chalcopyrite ZnSnP$_2$ (I$\bar{4}$2d, #122) by DFT-r2SCAN (remark: without LO-TO splitting) => highest zone-center phonon frequency 356 cm-1
manganese tantalum gallium carbide MnTaGaC (P$\bar{3}$m1, #164) by DFT-PBEsol (remark: without LO-TO splitting) => highest zone-center phonon frequency 714 cm-1